| Compound | Symmetry | Method | Theoretical band gap with spin-orbit coupling [eV] |
|---|---|---|---|
| monoclinic Sc₃PTe₂ | C2/m | r2SCAN | 0.00 |